Within r²SCAN, Na₃Pa₂Se₆Zr (space group C2/m) is found to have a formation energy from the elements of -1.53 eV atom⁻¹.